{"formula": "WCrO4 (010) surface", "sg": "No. 65", "case": "10.0 Å thick film", "xc": "HSE06", "remark": "not the ground state; doubtful: it includes the strain energy of another functional's geometry", "surface energy per unit area [J m-2]": 0.9}
{"formula": "CdZn3S2Se2", "sg": "Cm", "case": "(010) surface, 7.9 Å film", "xc": "LDA", "remark": "doubtful: it includes the strain energy of another functional's geometry", "surface energy per unit area [J m-2]": 0.6}
{"formula": "Nb", "sg": "No. 229", "xc": "optB88-vdW", "electronic DOS in a window of about ±0.4 eV centered on the Fermi energy [states/eV per atom]": 1.425}
{"formula": "In2Ga2P3As", "case": "(11-20) surface slab, slab thickness of about 10 Å, indexed in the ordered cell, As atoms nearest the surface replaced with Sb", "xc": "HSE06", "electron affinity [eV]": 3.5}
{"formula": "LaMn3Ge2", "sg": "P63/mmc", "case": "(10-10) surface, 3.5 Å film", "xc": "HSE06", "calculated band gap [eV]": 0.0}
{"formula": "Ag2CrBr6", "sg": "No. 148", "xc": "HSE06", "largest on-site spin moment [Bohr magnetons]": 3.064}
{"formula": "GeSiCSn", "sg": "No. 25", "case": "substitutional B impurity at the C site (BC) (next to 4 Sn), substitution level 1/8", "xc": "r2SCAN", "electronic DOS in a window of about ±0.4 eV centered on the Fermi energy [states/eV per atom]": 0.104}
{"formula": "MgCu2SiS4", "sg": "Pmn21", "case": "Ta substituting for Cu, 1 in 8", "xc": "r2SCAN", "net spin magnetisation per cell [Bohr magnetons]": 2, "largest on-site spin moment [Bohr magnetons]": 0.794}
{"formula": "ε-Fe5Al8", "case": "substitutional Hf impurity at the Al site (HfAl) (12-fold site), substitution level 1/16", "xc": "r2SCAN", "cell parameter a [Å]": 8.861, "mean distance between the dopant and its 12 nearest neighbours [Å]": 2.740, "change in average atomic volume [%]": 3.233}
{"formula": "Na2CdSiSe3S", "sg": "No. 8", "xc": "HSE06", "volume [Å3/atom]": 23}
{"formula": "PtNi3GeSi3", "sg": "R3", "case": "As substituting for Ge, 1 in 4", "xc": "r2SCAN", "remark": "doubtful: the average over energy may be far from the value at the Fermi level itself, and can even change the other way", "electronic DOS in a window of about ±0.4 eV centered on the Fermi energy [states/eV per atom]": 0.372}
{"formula": "CaTi2Ir2 (100) surface", "sg": "No. 139", "case": "4.2 Å thick film", "xc": "HSEsol+SOC", "E_vac − EF [eV]": 3.2}
{"formula": "KInO2", "sg": "No. 194", "xc": "HSE06", "formation energy per atom [eV per atom]": -1.6}
{"formula": "RbKAuSb", "sg": "No. 11", "case": "substitutional Cs impurity at the Rb site (CsRb), substitution level 1/8", "xc": "r2SCAN", "cell parameter a [Å]": 6.349, "b [Å]": 6.774, "c lattice constant [Å]": 7.096, "mean distance between the dopant and its 15 nearest neighbours [Å]": 4.014, "change in average atomic volume [%]": 0.877}
{"formula": "Li2Ba2SbBi (11-20) surface", "sg": "No. 187", "case": "7.4 Å thick film", "xc": "r2SCAN", "IP [eV]": 3.4}
{"formula": "Cu2GaAlO4", "sg": "No. 44", "case": "substitutional Pb impurity at the Cu site (PbCu) (site 2 of 3), substitution level 1/8", "xc": "AM05", "remark": "doubtful: it includes the strain energy of another functional's geometry", "substitution energy E_sub [eV]": 1.3}
{"formula": "K2VCl3F", "sg": "Immm", "xc": "LDA+U", "remark": "not the ground state", "net magnetization [μB per atom]": 0.4}
{"formula": "Mn2CoAl", "sg": "F-43m", "case": "Sb substituting for Al, 1 in 8", "xc": "r2SCANh", "calculated electronic gap between occupied and empty levels [eV]": 0.000, "net spin magnetisation per cell [Bohr magnetons]": 66, "largest on-site spin moment [Bohr magnetons]": 3.758}
{"formula": "MgCd2S2Se (100) surface", "sg": "No. 44", "case": "8.3 Å thick film", "xc": "MACE-MPA-0 (machine-learned potential)", "surface energy per unit area [J m-2]": 0.4}
{"formula": "VNbMo2O10", "sg": "No. 99", "case": "neutral interstitial H atom (H_i), 28-atom supercell", "xc": "r2SCAN", "electronic DOS in a window of about ±0.4 eV centered on the Fermi energy [states/eV per atom]": 0.158, "spin polarisation in the vicinity of the Fermi level [%]": -11.27, "net spin magnetisation per cell [Bohr magnetons]": 1.196, "largest on-site spin moment [Bohr magnetons]": 0.684}
{"formula": "MgRuNiGa", "sg": "F-43m", "case": "neutral Ni-on-Mg antisite, 32-atom cell", "xc": "mBEEF", "electronic DOS in a window of about ±0.4 eV centered on the Fermi energy [states/eV per atom]": 0.442}
{"formula": "Mg2Zn3SSe4", "sg": "R3m", "case": "neutral Mg vacancy (site 2 of 2), 40-atom cell, from the pure elements", "xc": "SevenNet-0 (machine-learned potential)", "defect formation energy [eV]": 4.0}
{"formula": "V3PO7", "case": "(11-20) surface slab, with a thickness of about 8 Å, orientation given in the ordered crystal's own axes", "xc": "HSE06", "largest on-site spin moment [Bohr magnetons]": 1.635}
{"formula": "BaSrLa2CoTe2O12", "sg": "No. 146", "xc": "r2SCAN", "Voigt–Reuss–Hill shear modulus [GPa]": 53.39, "isotropic Young's modulus in the Voigt–Reuss–Hill (VRH) scheme [GPa]": 138.2, "largest on-site spin moment [Bohr magnetons]": 2.633, "Ba2La2CoTe2O12–Sr2La2CoTe2O12 mixing energy (R-3 endmembers as reference) [meV per atom]": 3.042, "Hill-averaged Poisson ratio": 0.294, "longitudinal sound velocity vl (polycrystalline) [km s⁻¹]": 5.279}
{"formula": "MgY4Zn2Al", "sg": "R-3m", "case": "(10-10) surface, 5.9 Å film", "xc": "PET-OMat-S (machine-learned potential)", "surface energy per unit area [J m-2]": 1.0}
{"formula": "BeZn3Se4", "sg": "I-42m", "case": "(100) surface, 8.3 Å film", "xc": "HSE06", "calculated band gap [eV]": 1.8}
{"formula": "Pb2SnSe2Te", "sg": "No. 164", "case": "substitutional Cl impurity at the Te site (ClTe), substitution level 1/4", "xc": "rev-vdW-DF2", "remark": "doubtful: it includes the strain energy of another functional's geometry", "substitution energy E_sub [eV]": -0.8}
{"formula": "MnPt2Ni9 (0001) surface", "sg": "No. 164", "case": "6.2 Å thick film", "xc": "r2SCAN", "electronic DOS in a window of about ±0.2 eV centered on the Fermi energy [states/eV per atom]": 0.754, "largest on-site spin moment [Bohr magnetons]": 3.750}
{"formula": "La2AgSi", "case": "(010) surface slab, with a thickness of about 9 Å, orientation given in the ordered crystal's own axes", "xc": "LDA", "E_vac − EF [eV]": 3.2}
{"formula": "Ru2B3", "sg": "P63/mmc", "case": "In substituting for Ru, 1 in 16", "xc": "HSE06", "electronic DOS in a window of about ±0.4 eV centered on the Fermi energy [states/eV per atom]": 0.138}
{"formula": "Cd5S3SeTe", "sg": "Imm2", "xc": "r2SCAN", "formation energy per atom [eV per atom]": -0.7}
{"formula": "SrRh2SiGe (110) surface", "sg": "No. 129", "case": "8.5 Å thick film", "xc": "r2SCAN-L", "electronic DOS in a window of about ±0.2 eV centered on the Fermi energy [states/eV per atom]": 0.499}